When ordered Mg1.5Zn1.5Au (space group Cmcm) is calculated with r2SCAN, the electron occupation of the 5d subshell per gold atom is 9.8, the Au 5d-band center vs. EF (occupied states) is -5.20 eV, the electron occupation of the 3d subshell per zinc atom is 10 and the Zn 3d-band center vs. EF (occupied states) is -7.61 eV.